CsMg4N2As (space group P4/mmm, tetragonal) by DFT-PBEsol => conduction-band effective mass 0.11 mₑ